With DFT (r2SCAN), we obtain for the (2-1-12) facet of Ta6CN2 (P-31m, trigonal) a surface formation energy of 3.1 J m-2. Calculations on In14WN16 (Pmn21, orthorhombic) with DFT (r2SCAN) yield an atomic volume of 16 Å^3/atom. Calculations on Sc4Nb4F27 (P-1, triclinic) with hybrid DFT (HSE06) yield a calculated E_g (direct) of 0.69 eV. With DFT (r2SCAN), we obtain for CuCrTi2S6 (Cm, monoclinic) a ΔH_f of -1.2 eV per atom. Calculations on AgPbAuO2 (C2/c, monoclinic) with DFT (r2SCAN) yield a calculated energy gap of 1.1 eV. Calculations on Y2CoHfO6 (P21/c, monoclinic) with r2SCAN+U+rVV10 yield a crystallographic density D_x of 7.02 g/cc and an energy above the convex hull of competing phases of 35 meV/atom. With DFT (r2SCAN), we obtain for MgHfN2 (R-3m, rhombohedral) a crystallographic density D_x of 8.54 g/cc, an energy above the convex hull of competing phases of 13 meV/atom and a cohesive energy (E_coh) of 6.08 eV per atom. Calculations on Mg4S5Cl6 (P-1) with DFT (r2SCAN) yield a crystallographic density D_x of 1.93 g/cc, an energy above the convex hull of competing phases of 56 meV/atom and a cohesive energy (E_coh) of 3.43 eV per atom. With G0W0 from r2SCAN (with r2SCAN's spin-orbit coupling added), we obtain for AgIn3Te2Se3 (P1, triclinic) a smallest direct bandgap in single-shot GW (G₀W₀) with spin–orbit effects of 1.20 eV and a calculated energy difference between the lowest direct and fundamental quasiparticle gaps (G₀W₀ including spin–orbit coupling) of 0.00 eV. Calculations on WPt3 (C2/m, monoclinic) with DFT (r2SCAN) yield a compression modulus of 300 GPa. With r2SCAN+rVV10, we obtain for CrNb4V2SiO20 (P2, monoclinic) a compression modulus of 56 GPa. With r2SCAN+rVV10, we obtain for K2NaAlAs2 (Ibam, orthorhombic) a compression modulus of 27 GPa. Calculations on CaHf2SnS6 (P21/m, monoclinic) with r2SCAN+rVV10 yield a crystallographic density D_x of 5.25 g/cc, an energy above the convex hull of competing phases of 38 meV/atom and a cohesive energy (E_coh) of 5.41 eV per atom. With r2SCAN+rVV10, we obtain for the (10-11) facet of Sr7Mg2Sb2Te6 (P-3m1, trigonal) a surface formation energy of 0.6 J m-2. Calculations on NbFe2 (Fd-3m, cubic) with DFT (r2SCAN) yield an average vacancy-set energy of 2.64 eV. Calculations on AgCu6O8 (Pmn21, orthorhombic) with DFT (r2SCAN) yield a shear modulus of 15 GPa and an E-modulus of 42 GPa. Calculations on the (211) facet of δ-NiIn (without spin polarization) with DFT (r2SCAN) yield a vacuum work function of 4.5 eV. Calculations on KCuSi10O21 (P2/c, monoclinic) with r2SCAN+rVV10 yield a crystallographic density D_x of 2.70 g/cc, an energy above the convex hull of competing phases of 51 meV/atom and a cohesive energy (E_coh) of 6.28 eV per atom. Calculations on SrPtZn (P63/mmc, hexagonal) with DFT (r2SCAN) yield a calculated energy gap of 0.0 eV. With DFT (r2SCAN), we obtain for LaRu2SbN (Cmcm, orthorhombic) a ΔH_f of -0.7 eV per atom. Calculations on Ti3O3N2 (Cmcm) with a search for hops corrected in HSE06 (with a learned potential, which alone relaxed some or all structures) yield a HSE06 migration barrier of interstitial Cu along the lowest-energy path of 0.41 eV. With r2SCAN+U+rVV10, we obtain for the (100) facet of MnPtI4 (P42/mcm, tetragonal) a surface formation energy of 0.1 J m-2. With DFT (r2SCAN), we obtain for TiWC (P4/nmm, tetragonal) an atomic volume of 13 Å^3/atom. With hybrid DFT (HSE06), we obtain for CuBeGaSe3 (Cm) a calculated energy gap of 1.8 eV. Calculations on wurtzite InN (P63mc, hexagonal) with hybrid DFT (HSE06) yield a calculated E_g (direct) of 0.71 eV. When it is measured, the band gap is 0.7 eV (wurtzite, 298 K, approximate). With DFT (r2SCAN), we obtain for TiMoGa6 (I41/amd, tetragonal) a ΔH_f of -0.3 eV per atom. With r2SCAN+U+rVV10, we obtain for the (103) facet of T′-Pr2CuO4 (remark: may be polar) a surface formation energy of 1.4 J m-2. Calculations on ThPa3NbV4Si3O28 (P1, triclinic) with DFT (r2SCAN) yield a ΔH_f of -3.1 eV per atom. With DFT (r2SCAN), we obtain for a neutral missing oxygen atom in Sr2CrWO8 (I-4, tetragonal) a total magnetic moment change ΔM upon vacancy formation of 2 μ_B. Calculations on the (100) facet of Ta3WSi2 (Fmm2, orthorhombic) with DFT (r2SCAN) yield a surface formation energy of 2.8 J m-2. With DFT (r2SCAN), we obtain for the (120) facet of Ca7In2O10 (P-1, triclinic) a surface formation energy of 0.8 J m-2. Calculations on Ba32Ga12O (P1) with DFT (r2SCAN) yield a net magnetization of 0.0 Bohr magnetons per atom.